Simulation summary

1. Si(100)–NiSi interface, with interfacial O: r²SCAN with HSE06 band edges (remark: this method failed its lab check) barrier height Φ_Bn 0.61 eV, barrier height Φ_Bp 0.51 eV
2. Ge2ON2(110) [Cmc2_1]/HfO2(100) [P4_2/nmc] heterointerface: r²SCAN+rVV10 with HSE06 band edges VBM of Ge2ON2 relative to HfO2 0.51 eV, CBM of Ge2ON2 relative to HfO2 -1.34 eV
3. Mo/a-Al2O3 stack: r²SCAN (remark: a learned potential made the glass) metal work function after separation from the dielectric 4.063 eV, work of adhesion W_ad for rigid separation 2.121 J m⁻²
4. Ti3Al(10-10) [P6_3/mmc] on a Sn(100) [I4_1/amd] substrate: r²SCAN+rVV10 separation work 2.90 J m⁻², minimum interfacial distance 2.65 Å, contact potential difference -0.51 eV